Calculated properties

the aqueous cleavage of the Si-N bond of Si(NH2)F2-N(SiH3)2 (a cluster model of silicon nitride) by F⁻, 3 further explicit waters, etchant at 1 mol/L, associative path / ωB97M-V/SMD//B3LYP-D4 (remark: this method missed its lab check; probably overstates the barrier, as another protonated group would leave first; ωB97M-V's Si-N barriers are far below those from measured etch rates) / ΔZPE‡ at 25 °C -12.4 kJ/mol / thermal enthalpy contribution to the Gibbs free energy of activation at 25 °C -2.8 kJ/mol / −TΔS‡ at 25 °C 6.4 kJ/mol